Calculated properties

Task: estimate the HSE result for Ag on Ta's site in Ta3N5 [Cmcm] (on the 8f site with 6 N neighbours at a mean 2.09 Å).
Answer: d_min(Ag–N), q = +4 2.03 Å, magnitude of the Ag displacement from its lattice site for defect charge +4 0.14 Å, d_min(Ag–N), q = +2 2.30 Å, magnitude of the Ag displacement from its lattice site for defect charge +2 1.56 Å, d_min(Ag–N), q = -3 2.07 Å and magnitude of the Ag displacement from its lattice site for defect charge -3 0.13 Å

Q: What does r²SCAN give for a silver-on-aluminum substitution (Ag_Al) in ordered Sc0.125Al0.875N [Cm] (chemically ordered alloy, 2a site, 4 N neighbors, mean bond length 1.91 Å)?
A: The d_min(Ag–N), q = +1 is 2.13 Å, the magnitude of the Ag displacement from its lattice site for defect charge +1 is 0.28 Å, the d_min(Ag–N), q = 0 is 2.14 Å, the magnitude of the Ag displacement from its lattice site for defect charge 0 is 0.13 Å, the d_min(Ag–N), q = -1 is 2.14 Å and the magnitude of the Ag displacement from its lattice site for defect charge -1 is 0.10 Å.